DFT results

Ca4Zr3TaN8 (space group R-3m), O atom occupying a N lattice site (O_N) (next to 3 Ca and 3 Zr), 1 out of 16
functional: r²SCAN
ΔE_sub: -2.59 eV